* monoclinic ZrO2 (space group P21/c), interstitial O next to interstitial O, charge +2, C1 symmetry, local vibrational mode: the 2nd highest of 2: PBEsol at r2SCAN's lattice (remark: its lab check passed, but had no case like this; may lie within the host's longitudinal optical band) ν_harm 849 cm^-1
* o-hafnium oxide (space group Pca21, orthorhombic), hydrogen–silicon complex (H_i–Si_Hf), charge +1, C1 symmetry, local vibrational mode: the 2nd highest of 2, a bend or wag of H across its bond to O: RPBE at r2SCAN's lattice ν_harm 1214 cm^-1
* (101)-oriented alpha-cristobalite SiO2 with 4.9 Q3 Si-OH surface sites per nm², band of the torsion of OH bonded to Si (one mode per cell) at the reacting site before the step O-MoCl4* + H2O → O-MoCl3(OH)* + HCl (earlier: MoCl5 binds at O-H and loses Cl as HCl), in-plane cell area of 1.6 nm²: r2SCAN+rVV10 (remark: such values missed their lab check in r2SCAN+rVV10) ν̃_harm 524 cm^-1, harmonic frequency with H replaced by D 384 cm^-1
* gallium nitride, hydrogen–sulfur complex (H_i–S_N), charge 0, Cs symmetry, local vibrational mode: the 2nd highest of 3: HSE06 at r2SCAN's lattice ν_harm 1373 cm^-1
* β-Si3N4(0001) (NH2: 6.0 nm⁻², NH: 6.0 nm⁻²), band of the symmetric Si-H stretch of SiH2 bonded to I and N (one mode per cell) at the reacting site after the step N-H* + SiH2I2 → N-SiH2I* + HI, in-plane cell area of 1.5 nm²: rev-vdW-DF2 (remark: such values missed their lab check in r2SCAN+rVV10; the product may have lower forms) ν̃_harm 2152 cm^-1
* diamond cubic Si (space group Fd-3m), interstitial C next to interstitial H, charge -1, C1 symmetry, local vibrational mode: the highest of 6, mainly a stretch of C-H: HSE06 at r2SCAN's lattice harmonic mode frequency ω (64-site supercell, Brillouin zone sampled at one point) 2930 cm^-1
* IGZO (space group P2/m, monoclinic), vacancy–silicon complex (v_Ga–Si_Ga), Ga and Zn ordered in rows, charge -2, C1 symmetry, local vibrational mode: the highest of 4, mainly a stretch of O-Si: HSE06 at r2SCAN's lattice (remark: its lab check passed, but had no case like this) ν_harm 986 cm^-1
* otherwise H-covered Ge(110), band of the Ge-H stretch of GeH bonded to three Ge (2 modes per cell) at the reacting site before the step Si2H6(g) → Si2H5* + H* (at two bonded surface atoms (bare Ge and bare Ge)), 1.4 nm² cell: DFT (PBEsol) intensity-weighted average harmonic wavenumber 1971 cm^-1
* gaseous PbH2⁺, doublet, in loosely held pieces, cation of: lead dihydride: ωB97X-D3(BJ) vibrational wavenumber in the harmonic approximation (mode 1 out of 3, lowest first) 437 cm^-1, vibrational wavenumber in the harmonic approximation (mode 2 out of 3, lowest first) 684 cm^-1, vibrational wavenumber in the harmonic approximation (mode 3 out of 3, lowest first) 4147 cm^-1
* gaseous ZnClBr, name: bromochlorozinc: ωB97X-D3(BJ) vibrational wavenumber in the harmonic approximation (mode 1 out of 4, lowest first) 94 cm^-1, vibrational wavenumber in the harmonic approximation (mode 2 out of 4, lowest first) 94 cm^-1, vibrational wavenumber in the harmonic approximation (mode 3 out of 4, lowest first) 279 cm^-1, vibrational wavenumber in the harmonic approximation (mode 4 out of 4, lowest first) 481 cm^-1
* hydroxylated α-Al2O3(0001) with a bridging OH density of 15.3 nm⁻², band of the bend of CH bonded to two C (mixed with the bend of OH bonded to two Al and Hf; the 5th highest in wavenumber of 7 such; one mode per cell) at the reacting site after the step O-H* + Hf(MeCp)2Me(OMe) → O-Hf(MeCp)2(OMe)* + CH4, in-plane cell area of 1.4 nm²: rev-vdW-DF2 (remark: such values missed their lab check in r2SCAN+rVV10; the product may have lower forms) ν̃_harm 859 cm^-1
* C (space group Fd-3m), Si on C's site next to interstitial H, charge +1, C1 symmetry, local vibrational mode: the 2nd highest of 2: RPBE at r2SCAN's lattice harmonic mode frequency ω (96-site supercell, Brillouin zone sampled at one point) 1794 cm^-1
* bare AlN(10-10), band of the Mo-O stretch of O bonded to Mo (one mode per cell) at the reacting site after the step MoO2Cl2 → MoO2Cl* + Cl*, in-plane cell area of 0.9 nm²: DFT (PBEsol) (remark: the product may have lower forms) ν̃_harm 1006 cm^-1
* beta-gallium oxide (space group C2/m, monoclinic), nitrogen–hafnium complex (N_O–Hf_Ga), charge 0, at a 4-fold site of O and a 6-fold site of Ga, C1 symmetry, local vibrational mode: the only one, mainly a stretch of Ga-N: RPBE at r2SCAN's lattice (remark: its lab check passed, but had no case like this; may lie within the host's longitudinal optical band) ν_harm 830 cm^-1
* hexagonal La2O3 (space group P-3m1), interstitial H next to interstitial H, charge +2, at a 4-fold site of O, C1 but nearly Cs symmetry, local vibrational mode: the 2nd highest of 6, shared by the defect's H and H: r2SCAN meta-GGA ν_harm 3107 cm^-1, harmonic wavenumber with deuterium substituted for both of the defect's hydrogen atoms 2271 cm^-1, harmonic wavenumber after ¹⁶O → ¹⁸O isotopic substitution of one oxygen atom 0.99 Å from the defect's hydrogen 3098 cm^-1
* HfSiO4 (space group I41/amd), N on O's site, charge -1, Cs symmetry, local vibrational mode: the highest of 2, mainly a stretch of Si-N: RPBE at r2SCAN's lattice (remark: its lab check passed, but had no case like this; may lie within the host's longitudinal optical band) ν_harm 1137 cm^-1